LAK on r²SCAN geometries predicts that Zn2SnO4 (P4122) with Ti on 12.5% of the Sn sites (1.5×10²¹ cm⁻³) (periodic array of neutral dopants, at the undoped r2SCAN lattice, no spin-orbit coupling) (remark: not checked against measurements) has an average position of the lowest Ti d state in the conduction band above E_VBM of 3.67 eV, a minimum energy of the lowest Ti d level in the CB, measured from the valence band maximum of 3.48 eV, an E_top of the lowest Ti d level in the CB above Ev of 3.94 eV, a filling of the lowest Ti d level in the conduction band of 0.0 % and a Ti contribution to the lowest Ti d level in the conduction band of 81 %.
TASK on r²SCAN geometries predicts that InGaZnO4 (R3m) with Ti on 4% of the Zn sites (4.9×10²⁰ cm⁻³) (crystal with Ga and Zn in separate layers, periodic array of neutral dopants, at the undoped r2SCAN lattice, no spin-orbit coupling) (remark: not checked against measurements) has an average position of the lowest Ti d state in the conduction band above E_VBM of 3.84 eV, a minimum energy of the lowest Ti d level in the CB, measured from the valence band maximum of 3.81 eV, an E_top of the lowest Ti d level in the CB above Ev of 3.87 eV, a filling of the lowest Ti d level in the conduction band of 2 % and a Ti contribution to the lowest Ti d level in the conduction band of 76 %.